{"formula": "KSiBO4", "sg": "P31c", "case": "gap: HSE06, wavelength: 193, thickness: 500", "xc": "an independent-particle absorption spectrum with spin-orbit coupling (PBE, with HSE06's shift)", "Abbe number with spin-orbit coupling": 87.6}